Computed values

r²SCAN run on Hf2Ge (space group I4/mcm), +1% uniaxial strain along [001] finished: mean transverse strain = -0.208 %
LDA run on C4H24F12N12Zr2 (space group P-1) (remark: doubtful: the cell may not be fully relaxed) finished: calculated smallest direct gap = 4.775 eV
r²SCAN run on TaAg (space group P4/nmm) finished: density = 13.57 g/cm³, mean distance to the nearest neighbour = 2.792 Å, lattice constant a = 3.400 Å, lattice constant c = 6.114 Å, mean distance from the Ag site to its 14 nearest neighbours = 3.039 Å
MACE-MPA-0 (machine-learned potential) run on MgPbSnTe3 (space group P3m1) finished: formation energy = -0.51 eV/atom
N12 run on Hf2Zr2Al3 (space group P6/mmm) (remark: without LO-TO splitting) finished: highest zone-center phonon = 394 cm-1
optB88-vdW run on Mo₃Pt₁₂Al (space group P4/mmm, no. 123) (remark: doubtful: it includes the strain energy of another functional's geometry) finished: formation energy = -0.26 eV/atom
HSE03 run on Ni5Co2Sn (space group I4/mmm) finished: density of states within about 0.2 eV of the Fermi level = 0.408 states/eV per atom, spin polarisation near the Fermi level = -38.66 %, largest spin moment on one atom = 2.257 μB
HSE run on orthopyroxene MgGeO₃, biaxially strained by -2.25% in the (001) plane finished: electron effective mass = 0.39 m_e
PET-MAD-S 1.6 (machine-learned potential) run on Ca₃MgC₄N₈ (space group R-3m, no. 166) finished: volume = 13.6 Å³/atom
GGA-PBEsol run on In3GaP3Sb (space group Cm) finished: elastic Debye temperature = 273.8 K
PET-MAD-S 1.6 (machine-learned potential) run on Hf₂WSe₃Te₃ (space group P3m1, no. 156) (remark: doubtful: it includes the strain energy of another functional's geometry) finished: formation energy = -0.89 eV/atom
GGA-PBEsol run on YPd₂Zn₃ (space group P6/mmm, no. 191) finished: volume = 16.6 Å³/atom
PBEsol+DMFT run on SrCu₂O₃ (space group Pmmn, no. 59), under an applied pressure of 5 GPa finished: largest lasting moment of a d shell in the paramagnet = 0.784 μB, largest instantaneous moment of a d shell = 0.916 μB
PET-OMat-S (machine-learned potential) run on Fe₇Rh₃PdNi₃ (space group P4mm, no. 99) finished: formation energy = -0.02 eV/atom
GGA-PBEsol run on CdMnSSe (space group Pmm2, no. 25), with the lattice vectors of CdZnSSe finished: density of states within about 0.2 eV of the Fermi level = 0.165 states/eV per atom, spin polarisation near the Fermi level = 23.01 %, largest spin moment on one atom = 4.221 μB
PET-OMat-S (machine-learned potential) run on ordered Hf₂Pt₂Al₀.₅In₀.₅Sb (space group I-4, no. 82) finished: formation energy = -0.95 eV/atom